First-principles data

[DFT-PBEsol] AgC2O2 (space group P21/c), P incorporated on the C sublattice (site 2 of 2), x_P = 6.25%: net μ_spin per cell = 1 μB, max. atomic spin moment ms = 0.179 μB
[DFT (r2SCAN)] Mg2CdZn2Se5 (space group P1), neutral Zn-on-Se antisite (next to 1 Cd and 3 Mg), 30-atom cell (remark: doubtful): net μ_spin per cell = 2 μB
[r2SCAN+D3(BJ)] AgInTe2 (space group I-42d), Re substituting for Ag, 1 in 10 (remark: doubtful: the moment doesn't fit the electron count, so bands are partly filled on this k-mesh): net μ_spin per cell = 1.75 μB, max. atomic spin moment ms = 0.881 μB
[DFT (LDA)] scheelite-type BaWO4, Ir incorporated on the W sublattice, substituted fraction x = 1/4: net μ_spin per cell = 1 μB, max. atomic spin moment ms = 0.424 μB
[DFT-PBEsol] SrAlVO5 (space group C2/c), neutral O vacancy defect (4-fold site), calculated in a cell of 32 atoms: net μ_spin per cell = 2 μB, max. atomic spin moment ms = 1.062 μB
[DFT (LDA)] scheelite-type YVO4 (space group I41/a), Ni substituting for V, 25% Ni: net μ_spin per cell = 5 μB, max. atomic spin moment ms = 1.938 μB
[optB88-vdW] Mg2HfSnO6 (space group R3), neutral Hf vacancy, 40-atom cell: net μ_spin per cell = 4 μB, max. atomic spin moment ms = 0.559 μB
[r2SCAN+D3(BJ)-ATM] orthorhombic perovskite SrZrO3 (space group Pnma), In incorporated on the Sr sublattice, substituted fraction x = 1/8: net μ_spin per cell = 1 μB, max. atomic spin moment ms = 0.225 μB
[DFT-PBEsol] ScAl2B3N6 (space group Cm), Sn incorporated on the Al sublattice (site 2 of 2), substituted fraction x = 1/6 (remark: doubtful: the moment doesn't fit the electron count, so bands are partly filled on this k-mesh): net μ_spin per cell = 0.519 μB, max. atomic spin moment ms = 0.059 μB
[DFT-PBEsol] SnGeSi2O8 (space group Pm), N incorporated on the O sublattice (site 2 of 8), x_N = 12.5%: net μ_spin per cell = 1 μB, max. atomic spin moment ms = 0.548 μB
[optPBE-vdW] GeS2O8 (space group C2/m), Cl substituting for O (site 3 of 3), 1 in 24: net μ_spin per cell = 1 μB, max. atomic spin moment ms = 0.361 μB
[WC] tetragonal KNbO3, Ru incorporated on the Nb sublattice, substituted fraction x = 1/8: net μ_spin per cell = 3 μB, max. atomic spin moment ms = 1.469 μB
[hybrid DFT (HSE06)] Ga4AlP2As3 (space group P1), neutral Ga vacancy defect (site 3 of 4), calculated in a cell of 30 atoms (remark: doubtful): net μ_spin per cell = 1 μB
[SCAN] wurtzite MgTe, Br incorporated on the Te sublattice, substituted fraction x = 1/18 (remark: doubtful): net μ_spin per cell = 0.258 μB, max. atomic spin moment ms = 0.007 μB
[HISS] CoTeI, neutral Co vacancy defect in a sheet, calculated in a cell of 36 atoms: net μ_spin per cell = 1 μB
[DFT (LDA)] Ca2Al2O5 (space group Ima2), Bi substituting for Ca, 1 in 8: net μ_spin per cell = 1 μB, max. atomic spin moment ms = 0.228 μB